First-principles data

| compound | symmetry | case | theory | remark | result |
|---|---|---|---|---|---|
| rhombohedral N7Nb2Ti3V2 | No. 160 | +1.5% biaxial strain in the (0001) plane | PET-MAD-S 1.6 (machine-learned potential) | - | strain energy per atom 4.458 meV per atom; average in-plane stress (tensile positive) 5.066 GPa |
| tetragonal AlLaZn3 | No. 107 | +1.6% uniaxial strain along [110], other dimensions held | HSE06 | - | density of states within about 0.2 eV of the Fermi energy 0.321 states/eV per atom |
| monoclinic SbSe3Y | No. 9 | - | r2SCAN | doubtful: it includes the strain energy of another functional's geometry | heat of formation -1.1 eV/atom |
| monoclinic Na2NiO3 | No. 12 | on the lattice of Na2PdO3 | HSE06 | - | theoretical Eg 2.1 eV |
| orthorhombic C4H16Cl6N2Pt | No. 71 | -2.4% uniaxial strain along [100] | GW (G0W0@r2SCAN) | - | theoretical Eg 5.0 eV |
| rhombohedral F2HLi | No. 166 | +4.5% biaxial strain in the (11-20) plane, other dimensions held | PBEsol | - | strain energy per atom 15.71 meV per atom; average in-plane stress (tensile positive) 5.964 GPa |
| rhombohedral Bi2FeO6Ti | No. 148 | -3% biaxial strain in the (0001) plane | r2SCAN | - | mean atomic volume 12 Å3/atom |
| orthorhombic AsGaInP | No. 17 | - | MACE-MPA-0 (machine-learned potential) | - | energy relative to the Pmm2 ordering -2.204 meV per atom |